Calculated properties

MACE-MPA-0 (machine-learned potential) predicts that BaAgInGa2 (Imm2) has a Hill-averaged shear modulus G_H of 19.54 GPa, a modulus of elasticity (Hill average) of 50.21 GPa, a Poisson's ratio (Voigt–Reuss–Hill average) of 0.285, an isotropic aggregate V_P of 3.154 km s⁻¹, a S-wave velocity of the polycrystalline material of 1.731 km s⁻¹ and a Debye temperature (elastic) of 195.3 K. SevenNet-0 (machine-learned potential) predicts that tetragonal Hf₂Ta₂C₃ (hafnium tantalum carbide) (I4/mmm) has a Hill-averaged shear modulus G_H of 93.70 GPa, a modulus of elasticity (Hill average) of 249.7 GPa, a second-order elastic constant C11 of 482.0 GPa, a second-order elastic constant C12 of 133.6 GPa, a second-order elastic constant C13 of 148.8 GPa and a second-order elastic constant C33 of 409.1 GPa. PET-OMat-S (machine-learned potential) gives hexagonal BaPdSb (barium palladium antimonide) (P6̄m2) a Hill-averaged shear modulus G_H of 17.35 GPa, a modulus of elasticity (Hill average) of 46.58 GPa, a second-order elastic constant C11 of 88.17 GPa, a second-order elastic constant C12 of 59.98 GPa, a second-order elastic constant C13 of 29.06 GPa and a second-order elastic constant C33 of 56.70 GPa. PET-OMat-S+D3(BJ) (machine-learned potential) predicts that trigonal CaAl₂C₂ (calcium aluminum carbide) (P3̄m1) has a Hill-averaged shear modulus G_H of 111.7 GPa, a modulus of elasticity (Hill average) of 260.1 GPa, a second-order elastic constant C11 of 296.8 GPa, a second-order elastic constant C12 of 65.25 GPa, a second-order elastic constant C13 of 48.88 GPa and a second-order elastic constant C33 of 249.8 GPa. PET-OMAD-S (machine-learned potential) gives rhombohedral Ga₄InAs₄Sb (R3m) a Hill-averaged shear modulus G_H of 28.45 GPa, a modulus of elasticity (Hill average) of 72.94 GPa, a second-order elastic constant C11 of 94.37 GPa, a second-order elastic constant C12 of 36.63 GPa, a second-order elastic constant C13 of 30.91 GPa and a second-order elastic constant C33 of 117.0 GPa. PET-OMAD-S (machine-learned potential) gives tetragonal Li₂CsTeCl (I4mm) a Hill-averaged shear modulus G_H of 4.79 GPa, a modulus of elasticity (Hill average) of 12.82 GPa, a second-order elastic constant C11 of 36.20 GPa, a second-order elastic constant C12 of 4.07 GPa, a second-order elastic constant C13 of 5.64 GPa and a second-order elastic constant C33 of 19.63 GPa. PET-OMAD-S (machine-learned potential) predicts that cubic Ca₂PtAu intermetallic (Fm3̄m) has a Hill-averaged shear modulus G_H of 26.33 GPa, a modulus of elasticity (Hill average) of 69.54 GPa, a second-order elastic constant C11 of 89.58 GPa, a second-order elastic constant C12 of 52.13 GPa, a second-order elastic constant C44 of 33.08 GPa and a Poisson's ratio (Voigt–Reuss–Hill average) of 0.321. DFT-PBEsol gives cubic SrSn₃Se₄ (strontium tin selenide) (Pm3̄m) a Hill-averaged shear modulus G_H of 27.04 GPa, a modulus of elasticity (Hill average) of 69.50 GPa, a highest phonon frequency at q = 0 for the cell used in the calculation of 181.3 cm^-1, a Poisson's ratio (Voigt–Reuss–Hill average) of 0.285, an isotropic aggregate V_P of 3.938 km s⁻¹ and a S-wave velocity of the polycrystalline material of 2.159 km s⁻¹. MACE-MPA-0 (machine-learned potential) predicts that Ti2WPd (P4/mmm) has a Hill-averaged shear modulus G_H of 62.46 GPa, a modulus of elasticity (Hill average) of 165.7 GPa, a second-order elastic constant C11 of 230.4 GPa, a second-order elastic constant C12 of 118.0 GPa, a second-order elastic constant C13 of 117.0 GPa and a second-order elastic constant C33 of 267.1 GPa. PET-OMAD-S (machine-learned potential) predicts that orthorhombic SrLuAgSe₃ (strontium lutetium silver selenide) (Cmcm) has a Hill-averaged shear modulus G_H of 17.23 GPa, a modulus of elasticity (Hill average) of 46.04 GPa, a Poisson's ratio (Voigt–Reuss–Hill average) of 0.336, an isotropic aggregate V_P of 3.165 km s⁻¹, a S-wave velocity of the polycrystalline material of 1.573 km s⁻¹ and a Debye temperature (elastic) of 181.9 K. DFT-PBEsol gives monoclinic RbCs₃HFBr₂ (Pm) a Hill-averaged shear modulus G_H of 4.57 GPa, a modulus of elasticity (Hill average) of 12.26 GPa, a highest phonon frequency at q = 0 for the cell used in the calculation of 552.6 cm^-1, a formation energy referenced to the P2/m phases of Rb₄HFBr₂ and Cs₄HFBr₂ of 5.033 meV per atom, a Poisson's ratio (Voigt–Reuss–Hill average) of 0.341 and an isotropic aggregate V_P of 2.202 km s⁻¹. SevenNet-l3i5 (machine-learned potential) gives orthorhombic barium orthostannate (Pbam) a Hill-averaged shear modulus G_H of 37.95 GPa, a modulus of elasticity (Hill average) of 100.2 GPa, a Poisson's ratio (Voigt–Reuss–Hill average) of 0.320, an isotropic aggregate V_P of 4.811 km s⁻¹, a S-wave velocity of the polycrystalline material of 2.477 km s⁻¹ and a Debye temperature (elastic) of 317.8 K.